First-principles data

crystal, case, method, remark, core-level O 1s binding-energy shift (relative to its element's mean in the defect-free film) [eV]
amorphous InGaZnO4 of low density (5.53 g/cm³), "O atom (neighbours Ga at 1.87 Å (which has 4 O), Zn at 2.02 Å (4 O), In at 2.24 Å (6 O), In at 2.50 Å (5 O); 3.08 Å from the defect) at interstitial H (charge -1; as H on metal; nearest metals Zn at 1.8 Å, In at 1.9 Å, Ga at 2.6 Å, Zn at 2.7 Å and Ga at 3.4 Å)", HSE06 ΔSCF on r2SCAN geometries, "not checked against measurements; a learned potential made the glass; usually not the lowest form at this charge; without the cell's charged background, about 0.2 eV higher per unit of positive charge", 0.00